Calculated properties

Compound; Symmetry; Case; Theory; Remark; Result
monoclinic Ni3Sn2Sb2; Cm; (010) surface plane, 4.0 Å thick film; PBEsol+DMFT; -; calculated band gap 0.00 eV
BaMg2AgGa; I4mm; (100) surface, 4.7 Å film; hybrid DFT (HSE06); -; calculated band gap 0.00 eV
monoclinic SiC; Cm; P_Si defect (site 7 of 7), dopant: P, 14.3%; DFT (LDA); -; mean density of states in a window of roughly ±0.4 eV centred on E_F 0.088 states/eV per atom
tetragonal TiMoSn; I4/mmm; (110) surface plane, 6.7 Å thick film; DFT (r2SCAN); -; mean density of states in a window of roughly ±0.2 eV centred on E_F 0.988 states/eV per atom
hexagonal LaAgPb; P6_3mc; -; SOGGA; -; mean density of states in a window of roughly ±0.2 eV centred on E_F 0.201 states/eV per atom
trigonal SrAgCu2Sb2; P-3m1; (10-10) surface plane, 3.8 Å thick film; SOGGA; doubtful: it includes the strain energy of another functional's geometry; specific surface energy 0.94 J m⁻²
tetragonal CoPtNi2; I4/mmm; (100) surface plane, 7.2 Å thick film; hybrid DFT (HSE06); -; magnetic moment 1.11 μB per atom
monoclinic Tl2Fe3S4; C2/m; neutral V_Tl defect, 36-atom simulation cell, with respect to the elemental phases; DFT (LDA); doubtful: it includes the strain energy of another functional's geometry; energy of formation 7.25 eV